First-principles data

[PBEsol ΔSCF on r2SCAN+rVV10 geometries] dehydrated amorphous SiO2 surface exposing strained silicon atoms and bearing 1.4 free OH groups per square nanometer, C atom (in C2H6Al; bonded to 3 H and Al; one of 2 alike) of the adsorbed product of the step O-H* + AlMe3 → O-AlMe2* + CH4, areal coverage of 0.69 per square nanometer (remark: its lab check passed, but had no case like this; one small patch, and a learned potential made the glass; the surface is metastable, as it has a lower form; the product may have lower forms): core-level C 1s binding energy (from the vacuum level of the adsorbate-free surface, calibrated to one measured line) = 288.73 eV
[HSE06 on r2SCAN+rVV10 geometries] rock-salt ZnO with 4.17% Sn substitution and 4.17% compensating cation vacancies (both per cation site), stress-free, Zn44Sn2O48 SQS supercell, one configuration (remark: the same calculation in r2SCAN+rVV10 missed its lab check): energy relative to the wurtzite phase = 174.4 meV per formula unit
[r2SCAN ΔSCF] zinc-blende GaAs (F-43m), S on As's site next to a vacancy of Ga, charge -2, atom: As with 3 Ga at 2.42 to 2.43 Å, 2.2 Å from the defect (remark: such values missed their lab check; one k-point can split like atoms by about 0.3 eV): core-level As 3d binding-energy shift (relative to the perfect crystal) = -1.14 eV, initial-state part of the As 3d shift (relative to the perfect crystal) = -1.12 eV, final-state (screening) part of the As 3d shift (relative to the perfect crystal) = -0.02 eV
[r2SCAN+rVV10] Si(100)-(2×1) fully covered by NH2–Si–Si–H dimers, all oriented the same way within the row, etch step (*Si)2(*SiH)Si(NH2) + HF(g) + HF(g) → (*Si)(*SiH)SiF(NH2) + *SiH + HF(g) (HF breaking the Si-Si back bond, with a second HF as the proton's relay), periodic slab with a lateral area of 1.18 nm² (remark: the relay never takes the proton): zero-point correction to the activation barrier (from the adsorbed state) = -0.15 eV, zero-point correction to the transition-state energy (relative to the separated reactants) = 0.01 eV